DFT results

| Formula | Case | Functional | Remark | Reaction enthalpy at 298 K [eV] |
|---|---|---|---|---|
| the reaction Co(tmeda)Cl2(g) + SiH4(g) → Co(s) + CH3N(CH3)CHCHN(CH3)CH3(g) + SiCl2(g) + 3 H2(g) | tmeda: tetramethylethylenediamine | ωB97M(2) with measured sublimation enthalpies | the same calculation in ωB97M-V missed its lab check | 2.58 |